ZrN (zirconium nitride) in Fm-3m, under hydrostatic tension
functional: DFT-r2SCAN
remark: past the first instability in r2SCAN
hydrostatic tensile stress (at 20% mean linear strain): 43.3 GPa

NbAl3 (niobium trialuminide) in I4/mmm, D0₂₂ structure, uniform hydrostatic tensile loading
functional: DFT-PBEsol
hydrostatic tensile stress (at 12% mean linear strain): 22.1 GPa
hydrostatic tensile stress (at 14% mean linear strain): 22.7 GPa
hydrostatic tensile stress (at 16% mean linear strain): 22.8 GPa
hydrostatic tensile stress (at 18% mean linear strain): 22.6 GPa
hydrostatic tensile stress (at 20% mean linear strain): 22.0 GPa

NiSi (nickel monosilicide) in Pnma, MnP-type, axes b < a < c, loaded in hydrostatic tension
functional: DFT-PBEsol
remark: not well converged with the k-mesh, so an early peak may not be real
hydrostatic tensile stress (at 0.8% mean linear strain): 4.10 GPa
hydrostatic tensile stress (at 2% mean linear strain): 9.40 GPa
hydrostatic tensile stress (at 4% mean linear strain): 16.4 GPa
hydrostatic tensile stress (at 6% mean linear strain): 21.2 GPa